Calculated properties

With HSE06, we obtain for Pb3P4O13 (#2) a calculated energy gap of 5.46 eV.